Calculated properties

r2SCAN gives a Zn atom (bonded to 4 O; 3.92 Å from the defect) at an O vacancy holding one H (charge +1; as H on metal; the missing O was bonded to 1 Ga and 2 Zn; nearest metals Ga at 1.9 Å, Zn at 2.0 Å, Zn at 2.6 Å, Zn at 2.8 Å and Zn at 2.9 Å) in a-Ga-Zn-O (cation ratio Ga:Zn = 1:5) (remark: not checked against measurements; a learned potential made the glass; includes a lasting rearrangement of the glass; without the cell's charged background, about 0.2 eV higher per unit of positive charge; with the core hole its sign may differ) an initial-state Zn 1s binding energy relative to the average for zinc in the defect-free film of -0.85 eV and a ΔE<sub>B</sub>(Zn 1s, initial state) with respect to the same site in the defect-free cell of -0.01 eV.

ωB97M-V//ωB97X-D3(BJ) gives gaseous MoMe(CO)3 (name: tricarbonyl(methyl)molybdenum) a cation relaxation energy (E<sub>relaxed</sub> − E<sub>neutral</sub> geometry) of -0.72 eV and an energy change of the anion on relaxation from the neutral geometry of -0.33 eV.

LAK with a full core hole on r²SCAN geometries gives an O atom (neighbours In at 2.07 Å (which has 5 O), In at 2.07 Å (5 O), In at 2.12 Å (5 O); 2.74 Å from the defect) at an O vacancy (charge +2; the missing O was bonded to 1 In, 1 Ga and 1 Zn; nearest metals Zn at 2.4 Å, Ga at 2.7 Å, In at 2.8 Å, Zn at 3.2 Å and Zn at 3.3 Å) in amorphous In-Ga-Zn oxide (In:Ga:Zn = 5:1:6) (1 eV broadening, energy scale calibrated to ZnO's measured peak) (remark: not checked against measurements; a learned potential made the glass) an O K-edge XANES peak height (absolute cross section, peak 1 of 3) of 1.09 Mb, a cross section at the 2nd of 3 maxima in the O K-edge NEXAFS of 0.70 Mb and an O K-edge absorption cross section at the 3rd of 3 peaks of 0.47 Mb.

HSE06 predicts that Sr<sub>Si</sub> in zinc-blende silicon carbide (with the pure elements as reservoirs) (remark: not checked against measurements) has an E<sub>form</sub> (E<sub>F</sub> at midgap) of 8.11 eV, a favoured charge state with the Fermi energy at the middle of the band gap of 0.00 e, a charge-state +2 formation energy (E<sub>F</sub> at the VB maximum) of 6.76 eV, a charge-state +1 formation energy (E<sub>F</sub> at the VB maximum) of 7.22 eV, a charge-state 0 formation energy (E<sub>F</sub> at the VB maximum) of 8.11 eV and a charge-state -1 formation energy (E<sub>F</sub> at the VB maximum) of 9.70 eV.